GFN1-xTB (tight binding) gives SnSi$_{11}$ (Cm) (ε$_{biax}$ = +1.5% in the (001) plane) a V/N of 23.0 Å³ per atom. SCC-DFTB (tight binding) gives 2H-elemental silicon (ε$_{biax}$ = -1% in the (10$\bar{1}$0) plane) a wavenumber of the lowest-lying optical phonon at the Brillouin zone centre (negative if imaginary) of 122.0 cm^-1. GGA-PBEsol gives VMoTiN$_3$ (Imm2) (P = 9 GPa) a V/N of 9.0 Å³ per atom. PET-MAD-S 1.6 (machine-learned potential) predicts that θ-tantalum(III) nitride (remark: without LO-TO splitting) has a highest phonon wavenumber at q = 0 (without LO–TO splitting) of 502 cm^-1.